PBEsol run on AgCa2P3Zn2 (No. 194), germanium-on-phosphorus substitution (GeP) (4-fold site), 1 in 18 finished: substitution energy E_sub = 1.07 eV
r2SCAN run on disodium acetylide (No. 71), lithium-on-sodium substitution (LiNa), 1 in 16 finished: substitution energy E_sub = -0.12 eV
r²SCAN+rVV10+SOC run on AsPd5Sc (No. 123), gallium-on-arsenic substitution (GaAs), 1 in 4 finished: substitution energy E_sub = -0.43 eV
HSE06 run on Ge3Mo2Si5V2 (No. 38), titanium-on-vanadium substitution (Ti_V) (next to 3 Ge and 7 Si), 1 in 6 finished: substitution energy E_sub = -0.01 eV
r²SCAN+rVV10 run on Mo3S6Se2Sn (No. 156), arsenic-on-sulfur substitution (AsS) (site 2 of 6), 1 in 18 finished: substitution energy E_sub = 1.70 eV
SevenNet-l3i5 (machine-learned potential) run on As4BrKO6 (No. 191), cadmium-on-arsenic substitution (CdAs), 1 in 12 finished: substitution energy E_sub = 1.50 eV
PBEsol run on MAX-phase GaNTi2, antimony-on-gallium substitution (SbGa), 1 in 8 finished: substitution energy E_sub = 0.44 eV
r²SCAN+rVV10 run on AuNb2Ru2 (No. 127), platinum-on-gold substitution (PtAu), 1 in 6 finished: substitution energy E_sub = -0.56 eV
MACE-MPA-0 (machine-learned potential) run on BaH2O14P4Si (No. 2), germanium-on-phosphorus substitution (GeP) (site 2 of 2), 1 in 8 finished: substitution energy E_sub = 3.41 eV
PBEsol run on N6Nb4TaV (No. 146), titanium-on-vanadium substitution (Ti_V), 1 in 4 finished: substitution energy E_sub = -1.43 eV
vdW-DF3-opt2 run on TaNb3As2P2 (C2), Pb substituting for As (site 2 of 2), 1 in 8 (remark: doubtful: it includes the strain energy of another functional's geometry) finished: substitution energy E_sub = 3.37 eV
r2SCAN run on GeSi2Sn (No. 160), carbon-on-tin substitution (CSn) (site 1 of 2), 1 in 8 finished: substitution energy E_sub = 1.74 eV